We ran harmonic transition-state theory on optB88-vdW//rev-vdW-DF2 on the reaction ScCp2Cl* + SiH3* → ScCp2* + SiH3Cl* on Sc/Si-terminated ScSi(010) (axes c < a < b) (remark: the same calculation in rev-vdW-DF2 missed its lab check on barriers) and found that its log10 of the forward rate coefficient in s⁻¹ per surface site at 200 °C, for unit coverages of the reactants is -5.4, its log10 of the forward rate coefficient in s⁻¹ per surface site at 300 °C, for unit coverages of the reactants is -2.5, its log10 of the forward rate coefficient in s⁻¹ per surface site at 400 °C, for unit coverages of the reactants is -0.4 and its log10 of the reverse rate constant in s⁻¹ at 300 °C, per site at unit coverages is 11.6.

When the reaction Ti(CH3)Cl3* → Ti(CH3)Cl2* + Cl* on Si-terminated C54-TiSi2(111) precovered with 5.9 I per nm² (1.36 nm² cell) is calculated with harmonic transition-state theory on optB88-vdW//rev-vdW-DF2 (remark: the same calculation in rev-vdW-DF2 missed its lab check on clean surfaces' barriers; an adsorbed state may be short-lived; the layer has a lower arrangement that the search missed; may be too fast, as any rise to the separated fragments isn't counted), the log₁₀ of the forward rate constant kf (s⁻¹) at 200 °C is 7.5, the log₁₀ of the forward rate constant kf (s⁻¹) at 300 °C is 8.2 and the log₁₀ of the forward rate constant kf (s⁻¹) at 400 °C is 8.7.

We ran harmonic transition-state theory on optB88-vdW//rev-vdW-DF2 on the (CH3)2NNH2* → N(CH3)2* + NH2* step on acac-precovered Rh(111) (1.9 acac nm⁻²) (1.57 nm² cell, acac: acetylacetonate) (remark: the same calculation in rev-vdW-DF2 missed its lab check on clean surfaces' barriers; may be too fast, as any rise to the separated fragments isn't counted) and found that its log₁₀ of the forward rate constant kf (s⁻¹) at 200 °C is 10.6, its log₁₀ of the forward rate constant kf (s⁻¹) at 300 °C is 11.4 and its log₁₀ of the forward rate constant kf (s⁻¹) at 400 °C is 12.0.

When the reaction (MeCp)* → cyclo[C(CH2)CHCHCHCH]* + H* on Al-terminated D023-ZrAl3(110) is calculated with harmonic transition-state theory on rev-vdW-DF2 (remark: this method missed its lab check on barriers), the log₁₀ of the forward rate constant kf (s⁻¹) at 200 °C is 0.4, the log₁₀ of the forward rate constant kf (s⁻¹) at 300 °C is 2.4, the log₁₀ of the forward rate constant kf (s⁻¹) at 400 °C is 3.9 and the log10 of the reverse rate constant in s⁻¹ at 300 °C, per site at unit coverages is 4.4.

When CH3N(C)CHCHO* → CH3N(C)CHCO* + H* on Co(0001) is calculated with harmonic transition-state theory on RPBE//rev-vdW-DF2, the log₁₀ of the forward rate constant kf (s⁻¹) at 200 °C is 4.2, the log₁₀ of the forward rate constant kf (s⁻¹) at 300 °C is 5.6, the log₁₀ of the forward rate constant kf (s⁻¹) at 400 °C is 6.6 and the log10 of the reverse rate constant in s⁻¹ at 300 °C, per site at unit coverages is 3.9.

We ran harmonic transition-state theory on r2SCAN+rVV10//rev-vdW-DF2 on the splitting of surface-bound PF into adsorbed fluorine and phosphorus atoms on Al-terminated Ni2Al3(10-11) (remark: the same calculation in rev-vdW-DF2 missed its lab check on barriers) and found that its log₁₀ of the forward rate constant kf (s⁻¹) at 200 °C is 7.8, its log₁₀ of the forward rate constant kf (s⁻¹) at 300 °C is 8.7, its log₁₀ of the forward rate constant kf (s⁻¹) at 400 °C is 9.3 and its log10 of the reverse rate constant in s⁻¹ at 300 °C, per site at unit coverages is -13.2.

We ran harmonic transition-state theory on RPBE//rev-vdW-DF2 on the reaction MoO2Br2* → MoOBr2* + O* on Si-terminated tetragonal MoSi2(112) precovered with 8.1 Cl per nm² (1.24 nm² cell) (remark: the surface itself rearranges; an adsorbed state may be short-lived; the layer has a lower arrangement that the search missed; the layer rearranges into a higher form than its reference, and a lower one may exist; may include a further rebuilding of the surface; may be too fast, as any rise to the separated fragments isn't counted; the reactant is unbound in this method, so this means little) and found that its log₁₀ of the forward rate constant kf (s⁻¹) at 200 °C is -5.8, its log₁₀ of the forward rate constant kf (s⁻¹) at 300 °C is -2.8 and its log₁₀ of the forward rate constant kf (s⁻¹) at 400 °C is -0.7.

We ran harmonic transition-state theory on r2SCAN+rVV10//rev-vdW-DF2 on the reaction CoCp2* → Co(cyclo[CCHCHCHCH])(Cp)* + H* on Co/Si-terminated CoSi(100) precovered with 5.1 CH3 per nm² (1.56 nm² cell) (remark: the same calculation in rev-vdW-DF2 missed its lab check on clean surfaces' barriers; the slab's lower magnetic state isn't used; may be too fast, as any rise to the separated fragments isn't counted) and found that its log₁₀ of the forward rate constant kf (s⁻¹) at 200 °C is 13.0, its log₁₀ of the forward rate constant kf (s⁻¹) at 300 °C is 13.1 and its log₁₀ of the forward rate constant kf (s⁻¹) at 400 °C is 13.1.

When the reaction Hf(cyclo[CCHCHCHCH])Cp(NH)* → Hf(cyclo[CCHCHCHCH])(NH)* + (Cp)* on Hf/N-terminated HfN(100) is calculated with harmonic transition-state theory on RPBE//rev-vdW-DF2, the log₁₀ of the forward rate constant kf (s⁻¹) at 200 °C is 2.8, the log₁₀ of the forward rate constant kf (s⁻¹) at 300 °C is 4.5, the log₁₀ of the forward rate constant kf (s⁻¹) at 400 °C is 5.7 and the log10 of the reverse rate constant in s⁻¹ at 300 °C, per site at unit coverages is 8.1.

When MoO2Br2(ads) → MoO2Br(ads) + Br(ads) on Mo(321) at a Br precoverage of 6.3 nm⁻² (surface cell area 1.11 nm²) is calculated with harmonic transition-state theory on optB88-vdW//rev-vdW-DF2 (remark: the same calculation in rev-vdW-DF2 missed its lab check on clean surfaces' barriers; the layer rearranges into a higher form than its reference, and a lower one may exist; the saddle has no imaginary mode on a rigid slab; may be too fast, as any rise to the separated fragments isn't counted), the log₁₀ of the forward rate constant kf (s⁻¹) at 200 °C is 8.5, the log₁₀ of the forward rate constant kf (s⁻¹) at 300 °C is 9.2 and the log₁₀ of the forward rate constant kf (s⁻¹) at 400 °C is 9.7.

When the reaction Ta(NH2)Cp(CO)2* → TaCp(NH)(CO)2* + H* on N-terminated ε-TaN(10-11) is calculated with harmonic transition-state theory on rev-vdW-DF2 (remark: this method missed its lab check on barriers), the log₁₀ of the forward rate constant kf (s⁻¹) at 200 °C is 10.1, the log₁₀ of the forward rate constant kf (s⁻¹) at 300 °C is 10.5, the log₁₀ of the forward rate constant kf (s⁻¹) at 400 °C is 10.8 and the log10 of the reverse rate constant in s⁻¹ at 300 °C, per site at unit coverages is -0.2.

We ran harmonic transition-state theory on rev-vdW-DF2 on the Langmuir–Hinshelwood step CH3CH2OH* + Cl* → CH3CH2O* + HCl* on the (111) surface of Ir precovered with 7.8 Cl per nm² (surface cell area 1.03 nm²) (remark: this method missed its lab check on clean surfaces' barriers; the layer rearranges into a higher form than its reference, and a lower one may exist; the barrier may be too high, as the path starts above the reactants' lowest state; the search may have missed a lower arrangement of the layer) and found that its log10 of the forward rate coefficient in s⁻¹ per surface site at 200 °C, for unit coverages of the reactants is 0.0, its log10 of the forward rate coefficient in s⁻¹ per surface site at 300 °C, for unit coverages of the reactants is 2.2, its log10 of the forward rate coefficient in s⁻¹ per surface site at 400 °C, for unit coverages of the reactants is 3.8 and its log10 of the reverse rate constant in s⁻¹ at 300 °C, per site at unit coverages is 8.4.

We ran harmonic transition-state theory on optB88-vdW//rev-vdW-DF2 on the reaction Ni(iPr-amd)2* → Ni(CH3CH(CH3)NC(CH3)NC(CH3)CH3)(iPr-amd)* + H* on Al/Ni-terminated NiAl(110) precovered with 21.9 Ni per nm² (1.64 nm² cell, iPr-amd: N,N'-diisopropylacetamidinate) (remark: the same calculation in rev-vdW-DF2 missed its lab check on clean surfaces' barriers; the program warned about an electronic state; may be too fast, as any rise to the separated fragments isn't counted) and found that its log₁₀ of the forward rate constant kf (s⁻¹) at 200 °C is 1.3, its log₁₀ of the forward rate constant kf (s⁻¹) at 300 °C is 3.3 and its log₁₀ of the forward rate constant kf (s⁻¹) at 400 °C is 4.8.

When W(C2H5)F* → WF* + C2H5* on W(110) is calculated with harmonic transition-state theory on r2SCAN+rVV10//rev-vdW-DF2 (remark: the same calculation in rev-vdW-DF2 missed its lab check on barriers), the log₁₀ of the forward rate constant kf (s⁻¹) at 200 °C is 4.2, the log₁₀ of the forward rate constant kf (s⁻¹) at 300 °C is 5.7, the log₁₀ of the forward rate constant kf (s⁻¹) at 400 °C is 6.8 and the log10 of the reverse rate constant in s⁻¹ at 300 °C, per site at unit coverages is 4.5.

When BH3* → BH2* + H* on acac-precovered Ru(10-15) (1.8 acac/nm²) (1.69 nm² cell, acac: acetylacetonate) is calculated with harmonic transition-state theory on RPBE//rev-vdW-DF2 (remark: the barrier may be too high, as the path starts above the reactants' lowest state), the log₁₀ of the forward rate constant kf (s⁻¹) at 200 °C is 8.8, the log₁₀ of the forward rate constant kf (s⁻¹) at 300 °C is 9.6, the log₁₀ of the forward rate constant kf (s⁻¹) at 400 °C is 10.2 and the log10 of the reverse rate constant in s⁻¹ at 300 °C, per site at unit coverages is 5.2.

When the reaction TiCpCl2* → TiCpCl* + Cl* on Si-terminated TiSi(210) (axes b < c < a) is calculated with harmonic transition-state theory on r2SCAN+rVV10//rev-vdW-DF2 (remark: the same calculation in rev-vdW-DF2 missed its lab check on barriers), the log₁₀ of the forward rate constant kf (s⁻¹) at 200 °C is 8.4, the log₁₀ of the forward rate constant kf (s⁻¹) at 300 °C is 9.2, the log₁₀ of the forward rate constant kf (s⁻¹) at 400 °C is 9.8 and the log10 of the reverse rate constant in s⁻¹ at 300 °C, per site at unit coverages is 11.5.